C<sub>13</sub>H<sub>8</sub>I<sub>2</sub>O in Ccc2; r2SCAN+rVV10; mean C Bader volume 10.5 Å³; mean H Bader volume 5.9 Å³; mean O Bader volume 17.4 Å³; mean I Bader volume 47.8 Å³
Mn-Ni-Cu compound MnNiCu<sub>2</sub> in I4/mmm; r²SCAN; unsigned quadrupole coupling constant (QCC) of Ni 16.0 MHz; highest Ni NQR frequency 8.01 MHz; principal component of the electric field gradient at the copper site -1.25 ×10²¹ V/m²; asymmetry parameter η of the Cu EFG tensor 0.00; unsigned quadrupole coupling constant (QCC) of Cu 6.63 MHz; highest Cu NQR frequency 3.31 MHz
Ca2Cu2Si3 in Cmcm; r²SCAN; average volume per atom 17.9 A^3/atom
Sr2NiAuAs2 in P-6m2; r²SCAN; formation enthalpy -0.92 eV/atom
Au3InSn in P21/m; r²SCAN; principal component of the electric field gradient at the indium site -6.53 ×10²¹ V/m²; asymmetry parameter η of the In EFG tensor 0.60; unsigned quadrupole coupling constant (QCC) of In 122 MHz; highest In NQR frequency 19.7 MHz; principal component of the electric field gradient at the tin site -13.5 ×10²¹ V/m²; asymmetry parameter η of the Sn EFG tensor 0.97
CaYAgTe3 in Cmcm; r2SCAN+rVV10; principal component of the electric field gradient at the yttrium site 2.59 ×10²¹ V/m²; asymmetry parameter η of the Y EFG tensor 0.50
TiMn<sub>2</sub>C (titanium manganese carbide) in P4/nmm; r²SCAN; single-crystal elastic constant C11 281 GPa; single-crystal elastic constant C12 81.4 GPa; single-crystal elastic constant C13 55.7 GPa; single-crystal elastic constant C33 224 GPa; single-crystal elastic constant C44 113 GPa; single-crystal elastic constant C66 160 GPa
K<sub>2</sub>LiPuBr<sub>6</sub> (potassium lithium plutonium bromide) in P2<sub>1</sub>/c; r2SCAN+U; first-neighbor distance r(Li–Br) 2.75 Å; first-neighbor distance r(Pu–Br) 2.87 Å; first-neighbor distance r(K–Br) 3.31 Å
Ca<sub>2</sub>Ni<sub>6</sub>As<sub>5</sub> (calcium nickel arsenide) in I4/mmm; r²SCAN; absorption cross section per particle volume (C<sub>abs</sub>/V) for a small sphere immersed in water, 400 to 700 nm 23 μm²/μm³; absorption cross section per particle volume (C<sub>abs</sub>/V) for a small sphere immersed in water, 700 to 1350 nm 7.8 μm²/μm³
Ba<sub>6</sub>Rh<sub>5</sub>O<sub>15</sub> (barium rhodium oxide) in R32; r²SCAN; maximum sphere-projected spin moment 0.49 Bohr magnetons
CaVO<sub>3</sub> (calcium vanadium oxide) in P-1; r2SCAN+U; unsigned quadrupole coupling constant (QCC) of V 4.31 MHz; highest V NQR frequency 0.837 MHz
MnIn<sub>2</sub>VCl<sub>6</sub> (manganese indium vanadium chloride) in P-1; r2SCAN+U; energy above the hull (EAH) 31 meV/atom; calculated density 3.67 g/cm³
Ba<sub>2</sub>Cu<sub>2</sub>ThTe<sub>5</sub> (barium copper thorium telluride) in C2/m; r2SCAN+rVV10; first-neighbor distance r(Cu–Te) 2.61 Å; first-neighbor distance r(Th–Te) 3.10 Å; first-neighbor distance r(Ba–Te) 3.39 Å
Mg3Ag3AuZn2 in P-62m; r²SCAN; g(E<sub>F</sub>) 0.25 per eV per atom
CoV(PO4)2 in P21/m; r2SCAN+U shifted to the HSE06 gap; computed blueshift of the absorption onset from the bandgap 0.38 eV; E<sub>onset</sub> (direct absorption, α = 10/μm) 3.28 eV; optical absorption coefficient for vertical transitions at a wavelength of 589 nm 0.00 per μm; ideal solar conversion efficiency of a 0.5 micron thick PV cell without phonon-assisted absorption 10.7 %
ZnFeSnO4 in P4122; r2SCAN+U; average QTAIM charge of Zn 1.34 e; average QTAIM charge of Fe 1.44 e; average QTAIM charge of Sn 2.52 e; average QTAIM charge of O -1.33 e
Y-Ru-Sn compound Y<sub>5</sub>Ru<sub>2</sub>Sn in I4/mcm; r²SCAN; Y 4d partial density of states at the Fermi level per eV per Y atom 0.75; Ru 4d partial density of states at the Fermi level per eV per Ru atom 0.51; Sn 5s partial density of states at the Fermi level per eV per Sn atom 0.017; Sn 5p partial density of states at the Fermi level per eV per Sn atom 0.39
Hg3(PO4)Cl in P213; r²SCAN; splitting of the top two valence bands 0.00 eV
SrPdAgSb2 in P4/nmm; r²SCAN; first-neighbor distance r(Pd–Sb) 2.64 Å; first-neighbor distance r(Ag–Sb) 2.85 Å; first-neighbor distance r(Sr–Sb) 3.53 Å
In<sub>5</sub>Te (indium telluride) in Cm; r²SCAN; principal component of the electric field gradient at the tellurium site 7.93 ×10²¹ V/m²; asymmetry parameter η of the Te EFG tensor 0.89
Nb-Co-Rh compound Nb<sub>2</sub>CoRh in P4/mmm; r²SCAN; maximum sphere-projected spin moment 1.50 Bohr magnetons
ZnLaAsO in R-3m; r²SCAN; dE_g/dP 32.2 meV/GPa; computed ∂E<sub>g</sub>/∂(ln V) -2.90 eV; computed a<sub>V</sub> (lowest direct gap) -2.90 eV; bulk modulus 90.1 GPa
LiLaSb<sub>2</sub> (lithium lanthanum antimonide) in P4/nmm; r2SCAN+rVV10; lightness in the CIE L*a*b* color space 68; a* 2; colour coordinate b* -6; C*<sub>ab</sub> 6
Ba-Ag-Sn compound Ba<sub>2</sub>Ag<sub>4</sub>Sn<sub>5</sub> in Immm; r²SCAN; Ba 5d partial density of states at the Fermi level per eV per Ba atom 0.46; Ag 4d partial density of states at the Fermi level per eV per Ag atom 0.049; Sn 5s partial density of states at the Fermi level per eV per Sn atom 0.083; Sn 5p partial density of states at the Fermi level per eV per Sn atom 0.51
Mg-V-Rh compound MgV<sub>2</sub>Rh<sub>3</sub> in P4/mmm; r2SCAN with spin–orbit coupling; MAE per unit volume 0.23 MJ/m³; magnetic anisotropy energy (MAE) 0.060 meV per magnetic atom
HfZr3O8 in P1; r2SCAN shifted to the HSE06 gap; refractive index n<sub>c</sub> at 589 nm 2.15; b-axis refractive index at 589 nm 2.16; refractive index for 589 nm light polarised at an angle of 3° to the a-axis 2.21
Y-Pd-Zn compound Y<sub>4</sub>Pd<sub>2</sub>Zn<sub>5</sub> in P2/m; r²SCAN; g(E<sub>F</sub>) 0.58 per eV per atom
SrMg<sub>14</sub>NiO<sub>16</sub> (strontium magnesium nickel oxide) in Pmmm; r2SCAN+U; 3d orbital population per Ni atom (occupied states) 8.2; centroid of the occupied Ni 3d PDOS (E<sub>VBM</sub> = 0) -3.00 eV; 2p orbital population per O atom (occupied states) 5.5; centroid of the occupied O 2p PDOS (E<sub>VBM</sub> = 0) -3.03 eV
Cr-Pd compound CrPd<sub>4</sub> in I4/m; r²SCAN; average QTAIM charge of Cr 1.02 e; average QTAIM charge of Pd -0.26 e
Ba-Ag-Zn compound Ba<sub>3</sub>Ag<sub>2</sub>Zn<sub>3</sub> in Cmcm; r²SCAN; 450 nm reflectance 59 %; 550 nm reflectance 64 %; 633 nm reflectance 68 %; 650 nm reflectance 69 %
K2TiSi3O9 in P63/m; r²SCAN; G 48.2 GPa; Young's modulus E 120 GPa; transverse contraction ratio 0.25; calculated density 2.97 g/cm³; bulk modulus 77.6 GPa; Ranganathan–Ostoja-Starzewski anisotropy index 0.45
KAsClF<sub>3</sub> in P-1; r²SCAN; energy above the hull (EAH) 0.0 meV/atom; E<sub>coh</sub> per atom 3.57 eV/atom; calculated density 3.00 g/cm³